Simulation summary

- TiCu2Ag6 in Immm: EAM (force field) atomic volume 16.2 Å³/atom